Nb4N3 (I4/mmm), migration of the B interstitial, kick-out path with B replacing N, parallel to [001], the direction of lowest diffusivity by PBEsol + harmonic transition-state theory on rescaled r2SCAN geometries and vibrations (remark: not checked against measurements; a lower path may have been missed) → log10 of the diffusivity in m²/s (100 °C) -71.1, log10 of the diffusivity in m²/s (400 °C) -41.5, log10 of the diffusivity in m²/s (800 °C) -27.7, activation energy of diffusion (Arrhenius slope at 400 °C) 4.92 eV, log10 of the diffusion prefactor D0 in m²/s (400 °C) -4.6
a single Zn adatom at a B step (with a triangular microfacet) of Ir(111) by transition-state theory on PBEsol with r2SCAN+rVV10's prefactor (remark: the same calculation in r2SCAN+rVV10 missed its lab check on barriers) → rate per path of descending the step by a hop (25 °C) 3.7e+08 s⁻¹, rate per path of descending the step by a hop (100 °C) 2.2e+09 s⁻¹, rate per path of descending the step by a hop (250 °C) 1.6e+10 s⁻¹, rate per path of descending the step by a hop (400 °C) 5e+10 s⁻¹
nickel at the coincidence-lattice interface between Cu(111) and the N-terminated (000-1) face of wurtzite-structure AlN, A = 0.72 nm² per solute, coincidence lattice of 13:9 surface meshes, azimuthal rotation 13.9°, AlN strained by -2.2% and -2.2% by r2SCAN (remark: this method missed its lab check; an idealized interface, with no sites tried inside the AlN; the cell's two interfaces act on each other across the thin layer; the conductor would break within itself first; the fracture surfaces are metastable; includes a transfer of charge that parted faces wouldn't have) → Rice-Wang change in the work of separation per solute atom (negative if embrittling) (solute on the AlN fracture surface) -1.34 eV, change in the work of separation per area (solute on the AlN fracture surface) -0.30 J/m²
Al substituted for Si at the Σ3 (112)[1-10] STGB in cubic fluorite-type CoSi2, substitutional at the most open Si site, one solute per 1.04 nm² by r2SCAN (remark: not checked against measurements) → segregation energy from a substitutional site in bulk CoSi2 (negative if bound) -0.54 eV
Sn-for-Zn substitution at the (21-30) 180° domain wall of wurtzite-structure ZnO, IDB* structure, kink-kink separation 2.5 cells, kink-mediated wall motion using the existing kinks, defect charge state q = +2, areal density 1/(89 Å²) on the wall by HSE06 on r2SCAN+rVV10 geometries (remark: not checked against measurements; uncorrected for its images' field, which can attract the wall) → barrier for the wall to step through the defect (easier direction) 0.156 eV, barrier for the wall to step through the defect (harder direction) 0.160 eV, highest overall climb for the wall to pass the defect (easier direction) 0.765 eV, highest overall climb for the wall to pass the defect (harder direction) 0.784 eV
surface reaction Al(N(CH3)2)F2(ads) → Al(N(CH3)2)F(ads) + F(ads) on aluminum-terminated NiAl(100) by harmonic transition-state theory on RPBE//rev-vdW-DF2 → log10 of the forward rate constant in s⁻¹ (200 °C) 8.6, log10 of the forward rate constant in s⁻¹ (300 °C) 9.4, log10 of the forward rate constant in s⁻¹ (400 °C) 9.9, log10 of the backward rate constant in s⁻¹ (300 °C, per site at unit coverages) 7.9, log10 of the reaction probability per collision from the gas (300 °C) 0.0
P diffusion along the coincidence interface of Cu(111) with Ta-terminated WC-type TaN(0001), matched at 4:3 surface cells, rotated by 30°, TaN strained by -0.6% and -0.6% by RPBE (remark: the same calculation in r2SCAN missed its lab check; an idealized interface) → segregation energy from its most stable site in bulk Cu (negative if bound) -0.77 eV
c-In2O3, P at the O position (P_O), relaxed off-site P, interstitial–vacancy-like configuration, defect charge +5 by HSE06 (partly with r2SCAN force constants) + T-matrix (remark: not checked against measurements; the defect's scattering is probably a little low; a charged defect's resonance can depend on the cell's size; rough, as an atom is too loosely held to be harmonic) → lowest resonant phonon-scattering frequency (sharp or broad, from the scattering phase shifts) 1.1 THz
reaction Ni(EtCp)2* → Ni(cyclo[C(CHCH3)CHCHCHCH])(EtCp)* + H* on Ni/Si-terminated NiSi(111) precovered with 2.6 N(CH3)2 per nm², simulation cell of 1.54 nm² in the surface plane by harmonic transition-state theory on r2SCAN+rVV10//rev-vdW-DF2 (remark: the same calculation in rev-vdW-DF2 missed its lab check on clean surfaces' barriers; any barrier to entering the layer is left out; may be too fast, as any rise to the separated fragments isn't counted) → log10 of the reaction probability per collision from the gas (300 °C, if the layer doesn't block it) -4.0
dissociation of adsorbed cyclo[C(CH3)CH2CH2CH2CH] into adsorbed cyclo[C(CH3)CH2CH2CHCH] and adsorbed H on the Si-terminated ZrSi2(021) slab (axis convention c < a < b) by harmonic transition-state theory on RPBE//rev-vdW-DF2 → log10 of the backward rate constant in s⁻¹ (300 °C, per site at unit coverages) 0.6, log10 of the reaction probability per collision from the gas (300 °C) -16.2
AlN (P63mc), substitutional Cr on the Al site at a mixed-type threading dislocation with b = a + c, b = 1/3⟨11-23⟩, line direction [0001], slip plane (1-100), lowest-energy core found, one defect every 10.0 Å along the line by r2SCAN → distance from Cr to its nearest atom (at the core, charge 0) 1.83 Å, Löwdin charge of Cr (at the core, charge 0) 1.20 e, Hirshfeld moment of Cr (at the core, charge 0) 2.63 μB, distance of its best site from the core's centre (charge 0) 4.1 Å, excess Voronoi volume of its best site in the clean core (charge 0) 6.3 %
BN (F-43m), antisite B on the N sublattice (B_N), charge -1, spin 1/2, about C3v symmetry, nucleus: B with 3 N at 1.55 Å and 1 B at 1.73 Å, 1.73 Å from the atom with the most spin by r2SCAN on HSE06 geometries → quadrupole coupling eQVzz/h of ¹¹B 0.00 MHz, net spin on the atom (in its Voronoi cell) 0.314 electrons
gas-phase reaction Hf(N(CH3)2)3Cp + cyclo[NHSiH2NHSiH2] → Hf(NHSiH2NHSiH2N(CH3)2)(N(CH3)2)2Cp, second reactant: a molecular model of a silazane ring of two Si; surface modeled: silicon nitride by ωB97X-D3(BJ) → Hf-N distance (broken bond, in the product) 3.97 Å, Hf-N Mayer bond order (broken bond, in the product) 0.00, Hf-N distance (new bond in the product) 2.09 Å, Hf-N Mayer bond order (new bond in the product) 0.96, Si-N distance (new bond in the product) 1.73 Å, Si-N Mayer bond order (new bond in the product) 1.06
amorphous mixed oxide of indium, gallium and zinc in the atomic proportions 10:1:1, O atom (bonded to 4 In; 2.74 Å from the defect) at an O vacancy (charge 0; the missing O was bonded to 4 In; nearest metals In at 1.7 Å, In at 2.0 Å, In at 2.5 Å, In at 2.9 Å and Zn at 3.7 Å) by HSE06 on r2SCAN geometries (remark: such values missed their lab check; a learned potential made the glass) → quadrupole coupling C_Q of ¹⁷O 3.80 MHz
the gas-phase dissociative ionization e⁻ + Mn(SiH3)(CO)5 → Mn(SiH3)(CO)4 + CO⁺ + 2 e⁻ by ωB97M-V//ωB97X-D3(BJ) (remark: not checked against measurements) → thermochemical threshold energy at 0 K 15.96 eV
rock-salt AlN co-doped with 8.33 at.% In and 8.33 at.% Y (cation basis), cell and ions relaxed to zero stress, single Al40In4Y4N48 SQS cell by LDA (remark: the same calculation in HSE06 missed its lab check) → computed band gap (counting any defect levels) 2.85 eV
Si–N bond cleavage in Si(NH2)3-NH2 (silicon nitride cluster model) via acid hydrolysis with aqueous H3O⁺, with 4 extra explicit water molecules and 1 M etchant, via an associative route by r2SCAN-D4/SMD//B3LYP-D4 (remark: this method missed its lab check) → Gibbs energy of the reactant complex relative to the separated reactants (25 °C) -32.6 kJ/mol, Gibbs energy of the first transition state relative to the separated reactants (Si-O forms, 25 °C) -13.3 kJ/mol, Gibbs energy of the second intermediate relative to the separated reactants (adduct, 25 °C) -30.6 kJ/mol, Gibbs energy of the third intermediate relative to the separated reactants (adduct, 25 °C) -99.8 kJ/mol, Gibbs energy of the fourth intermediate relative to the separated reactants (adduct, 25 °C) -101.3 kJ/mol, Gibbs energy of the fourth transition state relative to the separated reactants (Si-N breaks, 25 °C) -59.5 kJ/mol
Si, F in an interstitial position next to C in an interstitial position (F_i–C_i), total spin moment of 1 μB in the 0 charge state and 0 μB in the -1 charge state by HSE06 (remark: from an extrapolated curve; such barriers missed their lab check, and real ones can be far lower) → classical capture barrier from the configuration-coordinate curves (hole capture at charge -1) 1.39 eV
β-Si3N4(0001) (NH2: 6.0 nm⁻², NH: 6.0 nm⁻²), band of the wag of NH2 bonded to Hf and Si (mixed with the Si-N stretch of NH2 bonded to Hf and Si; the 4th highest in wavenumber of 4 such; one mode per cell) at the reacting site after the step N-H* + HfI4 → N-HfI3* + HI, lateral cell size 1.5 nm² by PBEsol (remark: not checked against measurements; the product may have lower forms; less sure, as it couples to atoms that were held) → infrared intensity (per cell, field normal to the surface) 9.7 km/mol
N vacancy near the interface of SiO2 on Si3N4 (model 2), layer: amorphous Si3N4, distance from interface 2: 6.3 Å, bonded atoms: 3 Si by HSE06 (remark: one site in one model) → net spin moment (charge state +2) 1 μB, shortest distance across the vacancy, Si-Si (charge state +2) 3.11 Å, largest Hirshfeld spin of one atom, on Si (charge state +2) 0.62 μB
interstitial H in amorphous In-Ga-Mg oxide (In:Ga:Mg = 1:1:1), 154-atom sample no. 2 by r2SCAN + transition-state theory (remark: a learned potential made the glass; not checked against measurements) → ratio of the proton's diffusivity to the deuteron's (at 100 °C) 1.6, ratio of the proton's diffusivity to the deuteron's (at 200 °C) 1.4, ratio of the proton's diffusivity to the deuteron's (at 300 °C) 1.4, ratio of the proton's diffusivity to the deuteron's (at 400 °C) 1.4
Al2O3 on GaN(0001), Ga atom (bonded to 4 N at 1.85 to 1.98 Å; 3.1 Å from the defect's centre; 4.2 Å into the GaN from the interface at the N face (000-1) of GaN) at a Ga vacancy (charge -2; spin moment 1 μB; 4.2 Å into the GaN from the interface at the N face (000-1) of GaN) in a stack by HSE06 ΔSCF (remark: atoms' shifts narrowly missed their lab check; one small model of the interface; the glass has partly ordered; the mean of any spin-split line) → core-level Ga 2p binding-energy shift (relative to the same atom without the defect) -1.12 eV
MgO (Fm-3m), Pd on Mg's site, charge +2, no free-carrier scattering, 1e20 defects/cm³ by r2SCAN + T-matrix and Boltzmann transport (remark: this method missed its lab check on dopants that give free carriers; the defect's scattering is probably a little low) → reduction of the lattice thermal conductivity at 300 K 26 %, added thermal resistivity at 300 K 6.4 m K/kW
hexagonal La2O3 with a bare (0001) surface, F atom (in F5Mo; bonded to Mo, and to 2 La of the surface; F-Mo 2.07 Å, F-surface La 2.70 to 2.71 Å) of reacted MoF6 (split into F5MoO (with O from the slab, on La) and F (on La)), adsorbate coverage of 0.83 per nm² by r2SCAN+rVV10 (remark: other products may be lower) → height above the adsorbate-free surface's top heavy atom 1.1 Å
a-GaZnO (Ga:Zn = 1:1), Zn atom (bonded to 4 O; 3.20 Å from the defect) at interstitial H (charge -1; as H on metal; nearest metals Zn at 1.6 Å, Zn at 1.8 Å, Ga at 2.9 Å, Zn at 3.2 Å and Zn at 3.3 Å) by r2SCAN (remark: not checked against measurements; a learned potential made the glass; usually not the lowest form at this charge; without the cell's charged background, about 0.2 eV higher per unit of positive charge; with the core hole its sign may differ) → initial-state Zn 1s binding-energy shift (relative to its element's mean in the defect-free film) -0.07 eV, initial-state Zn 1s binding-energy shift (relative to the same atom without the defect) 0.03 eV
amorphous mixed oxide of indium, gallium and zinc in the atomic proportions 4:1:1, In atom (neighbours O at 2.04, 2.09, 2.11, 2.21 and 2.38 Å; nearest metal Zn at 3.13 Å; 2.57 Å from the defect) at interstitial H (charge +1; as a hydroxyl; nearest metals In at 2.6 Å, In at 2.7 Å, In at 2.7 Å, In at 3.0 Å and In at 3.1 Å) by r2SCAN (remark: such values missed their lab check, which had only other elements; a learned potential made the glass) → quadrupole coupling C_Q of ¹¹⁵In 349 MHz, field-gradient asymmetry η 0.74
splitting of surface-bound N2H4 into 2 surface-bound NH2 fragments on molybdenum(321) with a pre-existing iodine coverage of 6.3 atoms per nm², simulation cell of 1.11 nm² in the surface plane by rev-vdW-DF2 (remark: not checked against measurements) → reaction energy (each species adsorbed separately) -2.70 eV
GaN, P at the N position next to Mn at the Ga position (P_N–Mn_Ga), charge +1, spin 3/2, about Cs symmetry, nucleus: Ga with 4 N at 1.92 to 1.99 Å, 2.92 Å from the atom with the most spin by HSE06 (remark: the isotropic part lacks core polarization) → isotropic ⁶⁹Ga hyperfine coupling a 19.0 MHz, axial ⁶⁹Ga hyperfine coupling b (A∥ = a + 2b) 1.08 MHz
hydrogen-terminated Ge(110) surface, reaction GaCl3(g) + H* → GaCl2* + HCl(g) (exchange with a surface group; the two bonds swap partners) at a surface Ge atom, 1.36 nm² slab cell by r2SCAN+rVV10 (remark: not checked against measurements) → activation barrier (from the adsorbed state) 1.37 eV, transition-state energy (relative to the separated reactants) 0.66 eV, reverse barrier (from the adsorbed products) 0.87 eV, overall barrier (largest rise from any state to a later one, desorption included) 1.37 eV
ordered Hf0.5Zr0.5O2 (Pc), missing O atom next to Ta at the Hf position (v_O–Ta_Hf), polar orthorhombic phase, alternating Hf/Zr (001) layers, charge state -1, O site coordinated by 2 Hf (2.12–2.24 Å) and 2 Zr (2.15–2.26 Å) by r2SCAN (remark: such values missed their lab check) → initial-state O 1s binding-energy shift from the perfect crystal (one atom 4.1 Å from the defect's centre) -0.26 eV, initial-state O 1s binding-energy shift from the perfect crystal (one atom 4.3 Å from the defect's centre) -0.24 eV
vacancy-compensated Si-doped rocksalt ZnO (Si on 2.08% and vacancies on 2.08% of all cation sites), cell and ions relaxed to zero stress, single Zn46SiO48 SQS cell by LDA (remark: the same calculation in HSE06 missed its lab check) → computed band gap (counting any defect levels) 1.15 eV
anatase TiO2(101) with a fluorinated surface of 5.2 terminal and 5.2 bridging F per nm², etch step *TiF + *O + HF(g) + H2O(g) → *TiF-F + *O-H + H2O(g), where F is shared with Ti (HF splitting its H-F bond over TiF and O, with H2O as the proton's relay), at a site with one Ti that starts bonded to O at 1.86, O at 1.93, O at 1.93, O at 1.96, O at 2.00 and F at 1.98 Å, 1.16 nm² cell by r2SCAN+rVV10 (remark: the saddle covers only a later part of the step) → change in the cell's outward dipole (at the transition state, from the surface before the step) 0.35 e Å